Computed values

MS-B86bl run on TaFe4In (F-43m, no. 216) finished: electronic density of states near the Fermi level (within about 0.4 eV) = 0.645 states/eV per atom, spin polarization near the Fermi level = -3.98 %, largest single-site spin moment (m_max) = 2.008 Bohr magnetons
DFT-r2SCAN run on Ag7Al3 (P1, no. 1), neutral point defect v_Al (site 1 of 3), 30-atom simulation cell, Al-rich chemical potentials finished: defect formation enthalpy ΔH_f = 0.64 eV
mBEEF run on Au3Ag (I4/mmm, no. 139), (100) slab, thickness t = 8.1 Å finished: work function φ = 4.92 eV
vdW-DF-C09 run on Rh4Co (I4/m, no. 87), (110) slab, thickness t = 12.5 Å finished: work function φ = 4.59 eV
DFT-r2SCAN run on Al2Ge2O7 (P2_1/c, no. 14) finished: a-axis length = 4.978 Å, cell parameter along the b axis = 9.612 Å, unit cell dimension c = 5.399 Å, density = 4.132 g/cm^3, mean NN distance = 1.743 Å, lattice angle β of the conventional cell = 104.5 degrees
DFT (LDA) run on W2Sn2S7Se (Cm), neutral S vacancy (site 2 of 5), 36-atom cell finished: electronic density of states near the Fermi level (within about 0.4 eV) = 0.346 states/eV per atom
MACE-MPA-0 (machine-learned potential) run on Ru2CuO6 (P4_2/mnm, no. 136) finished: G_H = 51.89 GPa, Young's modulus (Voigt–Reuss–Hill average) = 142.5 GPa, C11 = 214.1 GPa, C12 = 157.5 GPa, C13 = 163.1 GPa, C33 = 329.4 GPa
PBEsol+SOC run on HoAu2 (I4/mmm, no. 139), (001) slab, thickness t = 9.0 Å finished: largest single-site spin moment (m_max) = 3.389 Bohr magnetons, max. abs. orbital moment on a single atom = 3.699 Bohr magnetons